First-principles data

crystal of SnS with sodium doping of 10^19.65 per cm³, thermally annealed at 250 °C following 550 °C growth at anion share 1 under hydrogen at 10^−2 bar by VASP (PBEsol with hybrid band edges) (remark: hydrogen from H2 or its compound with the anion, whichever gives it the lower chemical potential) -> log₁₀ of the valence-band hole concentration in cm⁻³ 19.72, common logarithm of the compensating charge per cubic centimetre 13.95, supersaturation expressed as a chemical potential difference -0.257 eV
CuInSe2:Li ([Li] = 10^17.2 cm⁻³, growth temperature 600 °C, anion share 1, Cu share 0.8) by VASP (PBEsol with hybrid band edges) -> log₁₀ of the valence-band hole concentration in cm⁻³ 17.07, common logarithm of the compensating charge per cubic centimetre 20.41, supersaturation expressed as a chemical potential difference -0.800 eV
4H-SiC:Al ([Al] = 10^18 cm⁻³, growth temperature 1900 °C, anion share 0.8) by VASP (PBEsol with hybrid band edges) -> log₁₀ of the valence-band hole concentration in cm⁻³ 15.88, acceptor level above the valence band maximum 0.354 eV, common logarithm of the compensating charge per cubic centimetre 14.26, log10 concentration at the solubility limit (at./cm³) 19.93, supersaturation expressed as a chemical potential difference -1.39 eV
ZnTe:Li (N_Li = 10^20 cm⁻³, T_growth = 1000 °C, anion share = 0.98) by VASP (PBEsol) -> log₁₀ of the valence-band hole concentration in cm⁻³ 19.99, acceptor level above the valence band maximum 0.0447 eV, log10 concentration at the solubility limit (at./cm³) 21.12, supersaturation expressed as a chemical potential difference -0.305 eV
CuGaS2, doped with 10^19.5 cm⁻³ Be, grown at 950 °C with anion share 1 and copper share 1 by our DFT code (r²SCAN) -> log₁₀ of the valence-band hole concentration in cm⁻³ 21.02, common logarithm of the compensating charge per cubic centimetre 17.21, supersaturation expressed as a chemical potential difference -0.449 eV
GaSb:Zn (N_Zn = 10^18.5 cm⁻³, T_growth = 700 °C, anion share = 0) by VASP (PBEsol) -> log₁₀ of the valence-band hole concentration in cm⁻³ 19.74, acceptor level above the valence band maximum 0.0105 eV, supersaturation expressed as a chemical potential difference -0.660 eV
SnSe:Na (N_Na = 10^19.6 cm⁻³, T_growth = 700 °C, anion share = 1) by VASP (PBEsol) -> log₁₀ of the valence-band hole concentration in cm⁻³ 20.50, common logarithm of the compensating charge per cubic centimetre 15.72, log10 concentration at the solubility limit (at./cm³) 20.87, supersaturation expressed as a chemical potential difference -0.412 eV
CuAlO2 doped to 10^20.7 cm⁻³ with magnesium, grown at 1100 °C in 10^−0.5 bar of hydrogen with anion and copper shares of 0.6 and 0 respectively, and subsequently annealed at 550 °C by VASP (PBEsol) (remark: hydrogen from H2 or its compound with the anion, whichever gives it the lower chemical potential) -> log₁₀ of the valence-band hole concentration in cm⁻³ 19.29, common logarithm of the compensating charge per cubic centimetre 15.35, supersaturation expressed as a chemical potential difference -0.458 eV
SnS, doped with 10^19.2 cm⁻³ Tl, grown at 650 °C with anion share 1 by VASP (PBEsol with hybrid band edges) -> log₁₀ of the valence-band hole concentration in cm⁻³ 19.79, common logarithm of the compensating charge per cubic centimetre 14.36
GaSe, doped with 10^18 cm⁻³ P, grown at 850 °C with anion share 1 and 10^−2 bar of hydrogen, annealed at 500 °C by VASP (PBEsol with hybrid band edges) -> log₁₀ of the valence-band hole concentration in cm⁻³ 15.27, common logarithm of the compensating charge per cubic centimetre 17.24, supersaturation expressed as a chemical potential difference 0.0538 eV
Ge, doped with 10^20.3 cm⁻³ Ga, grown at 580 °C by VASP (PBEsol with hybrid band edges) -> log₁₀ of the valence-band hole concentration in cm⁻³ 20.30, acceptor level above the valence band maximum 0.00817 eV
WS2:Nb (N_Nb = 10^20.7 cm⁻³, T_growth = 1100 °C, anion share = 0.7) by our DFT code (r²SCAN) -> log₁₀ of the valence-band hole concentration in cm⁻³ 20.70, supersaturation expressed as a chemical potential difference -0.0880 eV
ZnTe:P (10% CdTe, [P] = 10^18.8 cm⁻³, growth temperature 1000 °C, anion share 0.1) by our DFT code (r²SCAN) -> log₁₀ of the valence-band hole concentration in cm⁻³ 18.80, common logarithm of the compensating charge per cubic centimetre 14.14, supersaturation expressed as a chemical potential difference -0.860 eV
GaAs:Be (16% GaP, [Be] = 10^18.8 cm⁻³, growth temperature 1000 °C, anion share 0.58) by VASP (PBEsol) -> log₁₀ of the valence-band hole concentration in cm⁻³ 18.80
gallium-doped silicon with a dopant concentration of 10^20.25 cm⁻³, grown at 1200 °C under a hydrogen partial pressure of 10^−1 bar and subsequently annealed at 300 °C by VASP (PBEsol) -> log₁₀ of the valence-band hole concentration in cm⁻³ 20.25, supersaturation expressed as a chemical potential difference -0.0424 eV
silicon (dopant: thallium, concentration: 10^16 atoms/cm³, growth temperature: 1200 °C) by our DFT code (r²SCAN) -> log₁₀ of the valence-band hole concentration in cm⁻³ 15.94, acceptor level above the valence band maximum 0.122 eV
InP:Zn (N_Zn = 10^16.8 cm⁻³, T_growth = 620 °C, anion share = 0.8) by VASP (PBEsol with hybrid band edges) -> log₁₀ of the valence-band hole concentration in cm⁻³ 16.78, common logarithm of the compensating charge per cubic centimetre 14.62, supersaturation expressed as a chemical potential difference -0.253 eV
crystal of MoS2 with tantalum doping of 10^20.7 per cm³, thermally annealed at 675 °C following 800 °C growth at anion share 1 under hydrogen at 10^−4 bar by VASP (PBEsol with hybrid band edges) (remark: hydrogen from H2 or its compound with the anion, whichever gives it the lower chemical potential) -> log₁₀ of the valence-band hole concentration in cm⁻³ 20.70, supersaturation expressed as a chemical potential difference 0.484 eV
ZnSe:Li (N_Li = 10^17.7 cm⁻³, T_growth = 850 °C, anion share = 1) by HSE (33% exact exchange) defect energies in mass action -> log₁₀ of the valence-band hole concentration in cm⁻³ 17.44, common logarithm of the compensating charge per cubic centimetre 16.58
silicon (dopant: boron, concentration: 10^18.6 atoms/cm³, growth temperature: 1150 °C) by our DFT code (r²SCAN) -> log₁₀ of the valence-band hole concentration in cm⁻³ 18.60, log10 concentration at the solubility limit (at./cm³) 20.08, supersaturation expressed as a chemical potential difference -0.508 eV
WSe2:Nb (N_Nb = 10^20.6 cm⁻³, T_growth = 1025 °C, anion share = 0.75) by VASP (PBEsol with hybrid band edges) -> log₁₀ of the valence-band hole concentration in cm⁻³ 20.60, log10 concentration at the solubility limit (at./cm³) 20.79, supersaturation expressed as a chemical potential difference -0.115 eV
crystal of GaP with magnesium doping of 10^18.9 per cm³, thermally annealed at 500 °C following 1000 °C growth at anion share 0.8 under hydrogen at 10^−2 bar by VASP (PBEsol) -> log₁₀ of the valence-band hole concentration in cm⁻³ 18.90, log10 concentration at the solubility limit (at./cm³) 19.38, supersaturation expressed as a chemical potential difference -0.226 eV
MoSe2, doped with 10^20.7 cm⁻³ Nb, grown at 800 °C with anion share 0.7 by VASP (PBEsol with hybrid band edges) -> log₁₀ of the valence-band hole concentration in cm⁻³ 20.70, log10 concentration at the solubility limit (at./cm³) 20.47, supersaturation expressed as a chemical potential difference 0.138 eV
CuI:Zn (N_Zn = 10^18 cm⁻³, T_growth = 150 °C, anion share = 1) by VASP (PBEsol with hybrid band edges) -> log₁₀ of the valence-band hole concentration in cm⁻³ 18.84, acceptor level above the valence band maximum 0.150 eV, common logarithm of the compensating charge per cubic centimetre 15.4